Cd3 Cl3 Sb1 [Pm, #6] by HSE06 -> formation energy -0.82 eV per atom
Al2 Ga1 Ni1 Rh2 Ti3 [Amm2, #38] by r²SCAN -> formation energy -0.77 eV per atom
PbGe3 [R3m] by optB86b-vdW -> formation energy 0.20 eV per atom
RbCdClBr2 [P21/m] by r²SCAN -> formation energy -1.61 eV per atom